Computed values

r²SCAN run on KRbTl2O2 (space group Cm), -0.8% biaxial strain in the (010) plane finished: a-axis length = 13.26 Å, lattice parameter b = 3.671 Å, c-axis lattice parameter = 6.286 Å, D_calc = 6.407 g/cc, mean nearest-neighbour distance = 2.465 Å, shortest Rb–neighbor distance in the first coordination shell = 2.792 Å
rSCAN run on SrHfV2O8 (space group C2/m) finished: calculated band gap = 3.43 eV